Computed values

a freestanding (112)-oriented tetragonal Hf0.5Zr0.5O2 (P42/nmc) thin film with a thickness of 8 cation layers (hkl for a 3.6 × 3.6 × 5.2 Å cell, Hf/Zr planes alternating, 1 × (O → 2 Cl) per face per 37 Å²) was studied in r²SCAN+rVV10 (remark: not checked against measurements; it may have no barrier to the lower form; only metastable), where its ECoN in cation layer 7 (numbered from the side with the higher vacuum level) equals 6.1 and its ECoN in cation layer 8 (numbered from the side with the higher vacuum level) equals 5.8.